Task: estimate the DD-PBE0 on HSE06 geometries result for the (Y_Hf + Y_Zr) complex in ordered Hf₀.₅Zr₀.₅O₂ [Pc] (polar orthorhombic phase, Hf and Zr in alternate (001) planes, charge -1, spin 1/2, about C1 symmetry, nucleus: Y with 8 O at 2.15 to 2.98 Å, part of the defect, 2.38 Å from the atom with the most spin) (remark: this charge is never the stable one).
Answer: local spin population from Voronoi analysis -0.002 electrons

Q: What does DD-PBE0 on HSE06 geometries give for vanadium (V, which isn't a vacancy) on Si's site next to interstitial F in 4H-SiC [P63mc] (4H polytype, charge -2, spin 1, on the hexagonal site of Si, about Cs symmetry, nucleus: Si with 4 C at 1.81 to 1.91 Å, 3.1 Å from the atom with the most spin, mean of 2 alike)?
A: The local spin population from Voronoi analysis is 0.006 electrons.

Q: What does PBEsol on HSE06 geometries give for the (In_Hf + Sc_Hf) complex in monoclinic HfO₂ [P2₁/c] (charge -1, spin 1/2, about C1 symmetry, nucleus: Sc with 7 O at 2.09 to 2.26 Å, part of the defect, 2.1 Å from the atom with the most spin) (remark: a lower, rearranged state exists)?
A: The local spin population from Voronoi analysis is -0.011 electrons.

Q: What does PBEsol on HSE06 geometries give for the (Ga_Si + Crᵢ) complex in Si (charge 0, spin 5/2, about C3v symmetry, nucleus: Si with 4 Si at 2.35 to 2.36 Å, 4.55 Å from the atom with the most spin, mean of 3 alike)?
A: The local spin population from Voronoi analysis is 0.011 electrons.